Computed values

1. wurtzite aluminum nitride (P63mc, #186), (O_N + O_N) complex, charge +1, spin 1/2, about Cs symmetry, nucleus: N with 4 Al at 1.88 Å, 3.59 Å from the atom with the most spin: DD-PBE0 on HSE06 geometries (remark: this charge is never the stable one) ¹⁴N Fermi contact hyperfine constant 37.5 MHz, dipolar hyperfine coupling T of ¹⁴N (A∥ = A_iso + 2T) 3.03 MHz, quadrupolar coupling constant C_Q for nitrogen-14 0.14 MHz, N↑ − N↓ in the atom's Voronoi cell 0.075 electrons